DFT results

We ran PBEsol on GeSe2 (I-42d, #122) ((110) biaxial strain, ε = -1.5%) and found that its E_strained − E_unstrained is 1.357 meV/atom and its mean in-plane normal stress in the tension-positive convention is -0.541 GPa.
We ran PET-OMAD-S (machine-learned potential) on La2OsRhSi4 (Amm2) (+2% uniaxial strain along [100], other dimensions held) and found that its E_strained − E_unstrained is 4.713 meV/atom and its stress along the uniaxial loading direction (positive for tension) is 4.002 GPa.
When ZnTa2O6 (C2, #5) (+2.4% biaxial strain in (001), no Poisson relaxation) is calculated with PET-MAD-S 1.6 (machine-learned potential), the E_strained − E_unstrained is 13.12 meV/atom and the mean in-plane normal stress in the tension-positive convention is 6.850 GPa.
When Mn5ZnGa4 (P4/mmm) (+2.4% biaxial strain in the (001) plane) is calculated with PBEsol (remark: doubtful), the E_strained − E_unstrained is 7.978 meV/atom.